Computed values

cubic CuS (F4̄3m); SevenNet-l3i5 (machine-learned potential); formation energy from the elements: -0.2 eV/atom [measured: CuS (covellite, P63/mmc): formation enthalpy -53.1 kJ/mol, or -0.275 eV/atom (298.15 K)]
rhombohedral ordered Mg₀.₆Zn₀.₄O (R3̄m), under biaxial strain of -1.5% in the (0001) plane; rigid-ion Morse (force field); cell volume per atom: 9 Å³/atom
GeSi7 (Amm2), +1% biaxial strain in the (100) plane, other dimensions held; DFT (LDA); calculated electronic band gap: 0.4 eV
2H-SnS₂; PBE+D3(BJ); lowest zone-center optical phonon frequency (negative if imaginary): 200.6 cm^-1
trigonal CsAg₃O₂ (P3̄m1), under biaxial strain of -1.6% in the (0001) plane; DFT-PBEsol; strain-induced change in total energy: 2.370 meV per atom; average in-plane stress (σ_xx + σ_yy)/2 (tensile > 0): -0.909 GPa
monoclinic TaW₅N₆ (Pm), under biaxial strain of +0.8% in the (001) plane; DFT-r2SCAN; cell volume per atom: 10 Å³/atom
MoSe₂, free-standing 2D crystal; DFT-HSE06; calculated electronic band gap: 1.9 eV
orthorhombic NaLaHf₂O₆ (Cmmm); MACE-MPA-0 (machine-learned potential); formation energy from the elements: -3.4 eV/atom
LiZnAlF6 (P312); DFT-PBEsol; calculated electronic band gap: 5.6 eV
tetragonal W₂CuAl₅ (P4/mmm), uniaxial strain ε = -0.8% along [100]; DFT-r2SCAN; lattice parameter c: 8.187 angstrom; density: 8.152 g cm⁻³; average nearest-neighbor distance ⟨d_NN⟩: 2.654 angstrom; d_min(Cu–first shell): 2.654 angstrom; longest Cu–neighbour distance in the first coordination sphere: 2.720 angstrom; mean ε_trans: 0.258 %
Nb3VSe8 (P3m1); DFT-HSE06; calculated electronic band gap: 0.0 eV
orthorhombic ordered Cu₂Sb₀.₂₅As₀.₇₅ (Amm2), under biaxial strain of -1% in the (010) plane; DFT-PBE; near-Fermi-level density of states (DOS, window half-width ≈ 0.4 eV): 0.327 states/eV per atom; strain-induced change in total energy: 1.588 meV per atom; average in-plane stress (σ_xx + σ_yy)/2 (tensile > 0): -1.712 GPa